First-principles data

| compound | space group | case | observed | theory | remark | result |
|---|---|---|---|---|---|---|
| ordered PbZr0.5Ti0.5O3 | I4mm | (001)-plane biaxial strain: -0.8% | - | r2SCAN | - | lattice constant a 5.647 angstrom; D_calc 7.969 g/cm3; mean nearest-neighbor separation 2.045 angstrom |
| Sn3Ge | P-4m2 | -2.4% biaxial strain in the (001) plane | - | PBE | - | lattice constant a 4.441 angstrom; lattice parameter c 6.591 angstrom; D_calc 5.477 g/cm3; mean nearest-neighbor separation 2.735 angstrom; shortest Sn nearest-neighbour distance 2.703 angstrom; maximum distance from Sn to its first-shell neighbors 2.830 angstrom |
| LiNb2O5 | Cmmm | ε_[010] = +1.5%, uniaxial | - | r2SCAN | - | lattice constant a 4.037 angstrom; unit-cell edge length b 12.47 angstrom; lattice parameter c 3.900 angstrom; D_calc 4.614 g/cm3; mean nearest-neighbor separation 2.072 angstrom; shortest Li nearest-neighbour distance 2.774 angstrom |
| SiO2 | P6222 | +0.75% uniaxial strain along [1-100] | unstrained SiO2 (β-quartz, P6222): a = 4.999, c = 5.459 Å, density = 2533 kg/m³, or 2.533 g/cm³ (high-temperature phase) | PBEsol | - | lattice constant a 5.113 angstrom; lattice parameter c 5.545 angstrom; D_calc 2.394 g/cm3; mean nearest-neighbor separation 1.618 angstrom; shortest Si nearest-neighbour distance 1.617 angstrom; maximum distance from Si to its first-shell neighbors 1.618 angstrom |
| tantala | Pmm2 | (001)-plane biaxial strain: -2% | unstrained Ta2O5 (L (β), orthorhombic, P21212): density = 8.31 g/cm³ (11-fold superstructure cell, X-ray density) | r2SCAN | - | lattice constant a 3.763 angstrom; unit-cell edge length b 7.187 angstrom; lattice parameter c 6.285 angstrom; D_calc 8.634 g/cm3; mean nearest-neighbor separation 1.917 angstrom; shortest O nearest-neighbour distance 1.899 angstrom |
| NbRuCoAg | Pmmm | - | - | PBEsol | - | lattice constant a 3.578 angstrom; unit-cell edge length b 3.881 angstrom; lattice parameter c 4.059 angstrom; D_calc 10.63 g/cm3; mean nearest-neighbor separation 2.639 angstrom |
| PtNiCu2 | Cm | - | - | PBEsol | - | lattice constant a 8.474 angstrom; unit-cell edge length b 2.648 angstrom; lattice parameter c 4.422 angstrom; D_calc 13.00 g/cm3; mean nearest-neighbor separation 2.535 angstrom; β (conventional cell) 101.3 ° |
| TaMnPb2Si2 | C2/m | - | - | PBEsol | - | lattice constant a 8.884 angstrom; unit-cell edge length b 3.548 angstrom; lattice parameter c 7.671 angstrom; D_calc 10.17 g/cm3; mean nearest-neighbor separation 2.697 angstrom; β (conventional cell) 107.5 ° |
| ordered CdSe0.75S0.25 | P-43m | - | - | r2SCAN | - | lattice constant a 6.074 angstrom; D_calc 5.325 g/cm3; mean nearest-neighbor separation 2.599 angstrom |
| Pd3Pb2S2 | R-3m | - | Pd3Pb2S2 (laflammeite, monoclinic): density = 9.41 g/cm³ (natural mineral, calculated from X-ray cell) | PBEsol | - | lattice constant a 5.939 angstrom; lattice parameter c 13.82 angstrom; D_calc 9.412 g/cm3; mean nearest-neighbor separation 2.501 angstrom; shortest Pd nearest-neighbour distance 2.334 angstrom; maximum distance from Pd to its first-shell neighbors 2.334 angstrom |
| magnesiochromite (magnesium chromite) | - | - | a = 8.321 Å (spinel), density = 4.415 g/cm³ (magnesiochromite, X-ray density) | PBEsol | not the ground state | lattice constant a 8.330 angstrom; D_calc 4.420 g/cm3; mean nearest-neighbor separation 1.979 angstrom; shortest Mg nearest-neighbour distance 1.975 angstrom; maximum distance from Mg to its first-shell neighbors 1.975 angstrom |
| ordered GaP0.5As0.5 | Cm | - | - | PBEsol | - | lattice constant a 14.56 angstrom; unit-cell edge length b 3.912 angstrom; lattice parameter c 9.353 angstrom; D_calc 4.771 g/cm3; mean nearest-neighbor separation 2.379 angstrom; β (conventional cell) 105.9 ° |
| Hf2ZrSnS8 | P2/m | +1.2% biaxial strain in the (001) plane | - | PBE+D3(BJ) | - | lattice constant a 6.380 angstrom; unit-cell edge length b 3.666 angstrom; lattice parameter c 11.47 angstrom; D_calc 5.098 g/cm3; mean nearest-neighbor separation 2.557 angstrom; shortest Hf nearest-neighbour distance 2.553 angstrom |
| Ca3TbNiO6 | R-3c | - | - | PBE+U | - | lattice constant a 9.360 angstrom; lattice parameter c 11.10 angstrom |
| TiV2NbO8 | Cmmm | +1.2% biaxial strain in the (100) plane | - | r2SCAN | - | lattice constant a 6.497 angstrom; unit-cell edge length b 6.626 angstrom; lattice parameter c 5.990 angstrom; D_calc 4.774 g/cm3; mean nearest-neighbor separation 1.962 angstrom; shortest Ti nearest-neighbour distance 1.953 angstrom |
| InBSb2 | P3m1 | +0.8% biaxial strain in the (11-20) plane | - | PBEsol | - | lattice constant a 4.062 angstrom; lattice parameter c 7.199 angstrom; D_calc 6.011 g/cm3; mean nearest-neighbor separation 2.433 angstrom; shortest In nearest-neighbour distance 2.731 angstrom; maximum distance from In to its first-shell neighbors 2.818 angstrom |